Compound; Symmetry; Method; Elastic constant C44 [GPa]; Poisson's ratio (Hill average); Longitudinal speed of sound in a polycrystal [km/s]; Transverse speed of sound in a polycrystal [km/s]; Elastic Debye temperature [K]
tetragonal MnFeAl; I4mm; PET-OMat-S (machine-learned potential); 162.6; 0.225; 6.620; 3.943; 574.0
trigonal AcScTeO6; P312; MACE-MPA-0 (machine-learned potential); 52.98; 0.306; 5.557; 2.935; 395.1